Calculated properties

| formula | space group | system | functional | remark | result |
|---|---|---|---|---|---|
| TaNb<sub>2</sub>Si<sub>5</sub>Ge | P1 | - | PET-OMAD-S (machine-learned potential) | - | aggregate shear-wave velocity V<sub>S</sub> 4.033 km/s; θ<sub>D</sub> from the mean sound velocity 542.7 K |
| ordered Ga<sub>0.875</sub>Al<sub>0.125</sub>Sb | Pmm2 | neutral aluminum on the gallium site (Al<sub>Ga</sub>) (site 2 of 5), 32-atom cell, from the pure elements | HSE | doubtful: it includes the strain energy of another functional's geometry | ΔE<sub>f</sub> -0.1 eV |
| Mg<sub>3</sub>SeTe<sub>2</sub> (010) | Cc | 13.3 Å film | r²SCAN | - | EA 3.0 eV |
| BaSiTe<sub>3</sub> (001) | P-1 | 7.9 Å film | GGA-PBEsol | - | surface energy 0.2 J m⁻² |
| Mo<sub>2</sub>N<sub>3</sub> (010) | Cm | 4.3 Å film | HISS | - | calculated band gap 0.5 eV |
| Ni<sub>5</sub>Cu<sub>3</sub>In<sub>4</sub> | P3m1 | gold at the copper position (Au<sub>Cu</sub>) (next to 5 In and 9 Ni), 1 in 9 | r2SCAN+rVV10 | - | average DOS within approximately ±0.4 eV of the Fermi level 0.534 states/eV per atom |
| CoPt<sub>3</sub> (110) | P4/mmm | 7.7 Å film | MS-PBEl | doubtful | average DOS within approximately ±0.2 eV of the Fermi level 0.944 states/eV per atom |
| TaPt<sub>2</sub> (010) | Immm | 9.8 Å film | r2SCAN+SOC | - | average DOS within approximately ±0.2 eV of the Fermi level 0.728 states/eV per atom |